tetragonal lead niobium tantalum oxide (Pb2NbTaO6) (space group P4/mmm), external pressure of 12 GPa by r2SCAN => density of electronic states g(E) within roughly 0.2 eV on either side of the Fermi level 0.391 states/eV per atom
rhombohedral Sc2GeAt2 (space group R-3m) by rev-vdW-DF2 => density of electronic states g(E) within roughly 0.2 eV on either side of the Fermi level 0.166 states/eV per atom
Zr4W (space group I4/m) by r2SCAN+SOC => density of electronic states g(E) within roughly 0.2 eV on either side of the Fermi level 1.176 states/eV per atom
Ge3S4Te2 (space group C2/m) by r2SCAN+D3(BJ) => density of electronic states g(E) within roughly 0.2 eV on either side of the Fermi level 0.183 states/eV per atom
B2 LaP by r2SCAN => density of electronic states g(E) within roughly 0.2 eV on either side of the Fermi level 0.255 states/eV per atom, mean carrier speed at the Fermi energy 3.940 10⁵ m/s
NbMn2Te6 (space group C2/m), +0.8% biaxial strain in the (010) plane by rVV10 => density of electronic states g(E) within roughly 0.2 eV on either side of the Fermi level 0.489 states/eV per atom, spin polarisation in the vicinity of the Fermi level -37.04 %, maximum atom-resolved spin moment 2.626 μ_B, energy relative to the unstrained structure 0.706 meV per atom, average in-plane normal stress (+ tensile, − compressive) 0.493 GPa
orthorhombic calcium vanadium chromium boride (CaVCrB6) (space group Imm2), -0.8% (001) biaxial strain by PBEsol => density of electronic states g(E) within roughly 0.2 eV on either side of the Fermi level 0.367 states/eV per atom, energy relative to the unstrained structure 1.633 meV per atom, average in-plane normal stress (+ tensile, − compressive) -3.587 GPa
tetragonal RuFe3Zn4 intermetallic (space group P4/mmm), fixed RuFe3Al4 cell by vdW-DF2 => density of electronic states g(E) within roughly 0.2 eV on either side of the Fermi level 0.988 states/eV per atom, spin polarisation in the vicinity of the Fermi level -56.65 %, maximum atom-resolved spin moment 2.177 μ_B